DFT results

Within r2SCAN's harmonic phonons, calcite-type aluminium orthoborate is found to have a ΔE_g(ZPR) at fixed lattice constants with r²SCAN phonons of -754 meV and a band gap renormalization at 300 K (fixed lattice, r2SCAN phonons) of -802 meV.